Computed values

Crystal	Method	Remark	Result
rhombohedral MoS2(0001) on top of Ca3GeO(110)	r2SCAN+rVV10	-	separation work 0.850 J/m²; shortest nearest-neighbor distance across the interface 2.48 Å; interface dipole Δ 2.44 eV
Fm-3m InTe(111) on Fm-3m CoSi2(111)	r2SCAN+rVV10	-	separation work 1.41 J/m²; shortest nearest-neighbor distance across the interface 2.55 Å; interfacial contact potential -1.10 eV
Au(100) on top of Rb2Te(110), fit 3	r2SCAN+rVV10	this method failed a lab check: work of separation	separation work 0.821 J/m²
Ag(001)/Mg-terminated cubic perovskite-type KMgF3(001) interface	r2SCAN+rVV10	this method failed a lab check: a work of adhesion's change between two substrates	ideal work of separation (W_sep) 0.470 J/m²; work of adhesion Wad (at most 2γ_metal) 0.473 J/m²; wetting angle 129 degrees